Computed values

The band of the O-H stretch of OH bonded to Si (one mode per cell) at the reacting site after the step O-H* + SiMe3(OEt) → O-SiMe2(OEt)* + CH4 on hydroxylated (101) face of α-cristobalite SiO2 with 4.9 OH nm⁻² present as single silanols (slab model with a cell area of 1.6 nm²) was studied in PBEsol (remark: not checked against measurements; the product may have lower forms), where its infrared band strength per cell for out-of-plane polarisation equals 0.5 km/mol.